{"compound": "w-GaN:La with La at 16.7% of cation sites", "system": "(0001) epitaxial film, 0% biaxial strain, alloy modeled by one Ga40La8N48 SQS, polarization reversal of 48 formula units along the lowest path found without constraints", "method": "GGA-PBEsol", "remark": "not checked against measurements", "polarisation switching barrier [meV per formula unit]": 64.3}
{"compound": "OSG (SiCOH) with a Si-CH2-Si to Si-O-Si ratio of 1:3 (Si32C16O48H32 cell)", "system": "one NO molecule", "method": "PBE0-D3(BJ) on r2SCAN+rVV10 geometries", "remark": "not checked against measurements; the glass is a bond-switching model; the search can miss sites where the gas takes an electron or reacts; in some cells a lower site may be missing", "E_sol (most stable site, vs. free gas, < 0 if bound, median of 5 cells) [eV]": -0.28}